pair of W(110) electrodes separated by amorphous HfO2, W atom (bonded to 14 W at 2.71 to 3.20 Å; 4.4 Å into the electrode from the electrode's outer plane) in a stack by r2SCAN (remark: one small model of the interface; the stack has a lower, rebuilt form) → Bader charge on W in the ground state 0.00 e
4H-SiC (P63mc), interstitial N, net spin 1 μB at charge +2 and 0 μB at charge +1 by HISS → generalized coordinate change ΔQ, charge states +2/+1 0.92 amu^½ Å, largest shift in atomic position between the relaxed +2 and +1 charge states 0.09 Å
bare W(110) slab, reaction MoCl5 → MoCl4* + Cl* at a full inhibitor layer of 1,2,4-triazole (bound by triazole → C2H3N3*; 2.7 per nm²), surface cell area 1.48 nm² by optB88-vdW//r2SCAN+rVV10 (remark: not checked against measurements; the inhibitors move aside, over an unknown barrier) → energy change of reaction from isolated reactants to adsorbed products -3.22 eV
aqueous conversion of [Fe(C6H4O2)(H2O)4] (octahedral, quintet, ligand bound by 2 phenolic O) to [Fe(C6H5O2)(OH)(H2O)2] (trigonal bipyramidal, quintet, ligand bound by 1 phenolic O and 1 phenolic OH, protonated at coordinated phenolic O), balanced by liquid water; ligand, in any protonation state: catecholate by PBE0-D3(BJ)/SMD//B3LYP-D4 with no outer waters (remark: not checked against measurements) → standard Gibbs energy difference (products − reactants) at 25 °C 4.7 kJ/mol
the aqueous cleavage of the Ge-N bond of Ge(OH)3-NHGe(OH)3 (a cluster model of the oxidised surface of a nitride of Ge) by H2O2 (keeping its O-O bond), 3 further explicit waters, etchant at 1 mol/L, associative path by LC-ωPBE-D3(BJ)/SMD//B3LYP-D4 (remark: this method missed its lab check; the change with temperature is unreliable) → log10 of the per-bond transition state theory rate in s⁻¹ at 80 °C in 1 M etchant 2.2
AlMe3 adsorbed on GaN(0001), with OH on three in four of the top Ga atoms and H2O on the rest, coverage 0.95 × 10¹⁴ cm⁻², molecular state by r2SCAN+rVV10 (remark: the slab has an unscreened polarization field; the surface is metastable, as it has a lower form; at best metastable, as a reacted form is lower in r2SCAN+rVV10) → Q_Bader(adsorbate), net 0.06 e, vacuum level shift ΔE_vac due to adsorption 0.66 eV
β-Ga2O3 (#12), In-on-Ga substitution (In_{Ga}), Wyckoff letter i, multiplicity 4, bonded to 6 O, mean bond length 2.00 Å by r2SCAN with HSE06 band edges → single stable charge state of the dopant 0.00 e
Si(111) surface with each topmost Si atom bonded to one H atom, etch step (*Si)GeHF2 + HCl(g) → *SiH + GeHClF2(g) (HCl breaking the last Ge-Si back bond), cell area 1.15 nm² by r2SCAN+rVV10 → zero-point contribution to the activation barrier measured from the adsorbed reactant -0.08 eV, ZPE correction to the transition-state energy relative to the separated reactants -0.03 eV, zero-point contribution to the adsorption energy of the reactant 0.04 eV, ΔZPE of reaction (isolated reactants to isolated products) 0.05 eV
product complex of the gas-phase silylation Ir(C2H4)2Cp + SiH4 → Ir(C2H4)2(SiH3) + CpH, spin multiplicity 1 by PW6B95-D3(BJ)//ωB97X-D3(BJ) (remark: not checked against measurements) → ΔH_298 with respect to the isolated reactants -15.9 kJ/mol
conversion of Si(CH3)3(OSi(OH)3) and NH2OH into Si(CH3)3(ONH2) and Si(OH)4 in water, purely implicit solvation in pure water, undissociated molecules at 1 M by LC-ωPBE-D3(BJ)/SMD//B3LYP-D4 (remark: checked against only a few measurements) → Gibbs free energy change for the reaction at 25 °C 19.8 kJ/mol
amorphous mixed oxide of indium, gallium and zinc in the atomic proportions 1:3:6, Zn atom (bonded to 3 O; to 4 O without the defect; 2.37 Å from the defect) at an O vacancy holding one H (charge +1; as H on metal; the missing O was bonded to 1 In, 1 Ga and 2 Zn; nearest metals Ga at 1.9 Å, Zn at 2.0 Å, Zn at 2.4 Å, In at 2.8 Å and Zn at 3.6 Å) by LAK on r2SCAN geometries (remark: such values missed their lab check; a learned potential made the glass) → electric quadrupole interaction constant C_Q(⁶⁷Zn) 54.3 MHz
diamond (C), interstitial Na (Na_{i}) by r2SCAN with HSE06 band edges (remark: the carriers may be the host's own; a lower state may be missing; a further charge may be stable) → highest stable charge state 1 e, lowest stable net charge 0.00 e
pristine NiAl (110) facet, surface Al atom (bonded to 6 Ni and 4 Al, and to O of the adsorbate; 0.1 Å above the adsorbate-free surface's top heavy atom; one of 2 alike) beside reacted CO2 (split into O (on Al and Ni) and CO (on Ni)), adsorbed at a surface density of 1.08 × 10¹⁴ per cm² by PBEsol ΔSCF on r2SCAN+rVV10 geometries (remark: its lab check passed, but had no case like this; its calibration, in a metal, may not carry over; other products may be lower) → binding energy Eb of the aluminum 2p3/2 level with respect to the Fermi energy after calibration to one experimental line 72.85 eV
In2O3 in the amorphous phase, In atom (bonded to 5 O at 2.06 to 2.23 Å), sample 4, generated by quenching, no defect introduced by r2SCAN (remark: such values missed their lab check, which had only other elements; a learned potential made the glass) → nuclear quadrupole interaction constant C_Q(¹¹⁵In) 124 MHz, electric-field-gradient (EFG) asymmetry η 0.49
hydrogenated amorphous silicon carbide (SiC:H) with 42% H (modelled as Si40C44H60), reaction Si-CH3 + NH3 → Si-NH2 + CH4 of one molecule with one Si-CH3 bond, lowest found in a search over such bonds by rev-vdW-DF2 on r2SCAN+rVV10 geometries (remark: barely checked against measurements; the glass is a bond-switching model; probably about 0.2 eV too low, to judge by coupled cluster on molecules) → energy of the transition state with respect to the separated reactants (free molecule and glass) 1.76 eV
Si(CH3)3(OH)* → Si(CH3)3* + OH* on Mo(110) by harmonic transition-state theory on r2SCAN+rVV10//rev-vdW-DF2 (remark: the same calculation in rev-vdW-DF2 missed its lab check on barriers) → log10 kf(200 °C) in s⁻¹ 6.4, log10 kf(300 °C) in s⁻¹ 7.1, log10 kf(400 °C) in s⁻¹ 7.7, base-10 logarithm of the per-site reverse rate constant in s⁻¹ at 300 °C and unit coverages 0.8, log10 of the reaction probability per gas-surface collision at 300 °C -0.2